DFT results

| Compound | Space group | Theory | Formation energy per atom [eV per atom] |
|---|---|---|---|
| Be3WN4 | I-42m | r2SCAN+rVV10 | -1.00 |